Computed values

According to DFT-HSE06, Pd incorporated on the Zr sublattice (Pd(Zr)) in monoclinic ZrO2 in P21/c (charge +2, spin 1, about C1 symmetry, nucleus: Zr with 7 O at 2.03 to 2.33 Å, 2.33 Å from the atom with the most spin) (remark: hardly checked against measurements for such a metal; a lower, rearranged state exists; the isotropic part lacks core polarization) has an axial ⁹¹Zr hyperfine coupling b (A∥ = a + 2b) of -0.43 MHz.
At the r2SCAN on HSE06 geometries level, an Al–Ga defect pair (Al(Zr)–Ga(Hf)) in ordered Hf0.5Zr0.5O2 in Pc (polar orthorhombic phase, Hf and Zr in alternate (001) planes, charge -1, spin 1/2, about C1 symmetry, nucleus: Zr with 7 O at 2.01 to 2.42 Å, 2.42 Å from the atom with the most spin) (remark: this charge is never the stable one; the isotropic part lacks core polarization; in a test radical the isotropic part was over 25% off the all-electron value) shows an axial ⁹¹Zr hyperfine coupling b (A∥ = a + 2b) of 0.29 MHz.